Q: What does r2SCAN+rVV10 give for a surface Mo atom (bonded to O, H and 10 Mo, and to F of the adsorbate; 1.2 Å below the adsorbate-free surface's top heavy atom) beside reacted HF (split into F (on Mo) and H (on Mo)) on 0.5 ML O(3-fold hollow)/Mo(110)-(2×1) (adsorbed at an areal density of 0.89/nm²) (remark: other products may be lower)?
A: The bond length Mo-O is 1.98 Å, the bond length Mo-H is 2.08 Å, the shortest bond length Mo-Mo is 2.63 Å, the longest bond length Mo-Mo is 3.20 Å and the bond length Mo-F (to the adsorbate) is 2.29 Å.